When C-for-Si substitution at the B20 CoSi(001)‖bcc-Ta(110) coincidence interface (most open Si lattice site, one substitutional solute per 1.15 nm² of interface, 6:15 surface-cell coincidence, 1° rotation between lattices, Ta strain 2.7% / -3.2%) is calculated with r2SCAN (remark: not checked against measurements; an idealized interface, with no sites tried inside the Ta; r2SCAN probably overstates its magnetism; a lower structure may exist; a lower, rearranged form isn't counted; may not be fully relaxed; the host has moments that may be an artifact; the interface was relaxed in a higher electronic state; the solute relaxes over 1 Å off that site), the segregation energy relative to a substitutional site in bulk CoSi (negative = favorable segregation) is -1.71 eV.

We ran r2SCAN on P on the Si sublattice at the coincidence-site interface of B20 CoSi(001) and O-terminated α-quartz SiO2(0001) (1 solute per 1.54 nm², 8:7 surface unit cell match, twist angle 0°, SiO2 strain 2.9% and 1.8%) (remark: not checked against measurements; an idealized interface, with no sites tried inside the SiO2; the partner has distorted; r2SCAN probably overstates its magnetism; the host has moments that may be an artifact; the interface was relaxed in a higher electronic state) and found that its lowest segregation energy, referenced to a substitutional site in bulk CoSi (negative values favour segregation) is -0.82 eV.